Simulation summary

Task: estimate the SevenNet-0+D3(BJ) (machine-learned potential) result for InAsO4 (indium arsenate) in P3_121, no. 152.
Answer: B0 22 GPa

Q: What does SevenNet-0 (machine-learned potential) give for ZrEuS2F2 in P4mm, no. 99?
A: The B0 is 102 GPa.

Q: What does MACE-MPA-0 (machine-learned potential) give for GaZnS2Cl in P2/m, no. 10?
A: The B0 is 43 GPa.

Task: estimate the MACE-MPA-0 (machine-learned potential) result for Co6CdGe6 in P6/mmm, no. 191.
Answer: B0 158 GPa

Task: estimate the PBEsol result for α-chromium.
Answer: B0 283 GPa
In the lab, Cr (Im-3m) shows a bulk modulus of 160.2 GPa.

Q: What does r²SCAN give for cubic lead zirconate in Pm-3m, no. 221?
A: The B0 is 171 GPa.
As measured, PbZrO3 (orthorhombic perovskite, Pbam) has a bulk modulus of 154 GPa.

Q: What does PET-OMat-S (machine-learned potential) give for Si (silicon)?
A: The B0 is 86 GPa.
In the lab, Si (Fd-3m) shows a bulk modulus of 98.8 GPa (300 K).

Task: estimate the PET-OMat-S (machine-learned potential) result for Mg4S2TeSe in P-4m2, no. 115.
Answer: B0 45 GPa